Calculated properties

## A15 tantalum
DFT (r2SCAN) results
bulk modulus K: 206 GPa
experiment: Ta (phase not stated): bulk modulus = 200 GPa (measurement temperature between 1 and 300 K)

## RbTaP2O8 (#12), +0.5% [001] uniaxial strain
DD-RSH-CAM results
calculated E_g^dir: 7.408 eV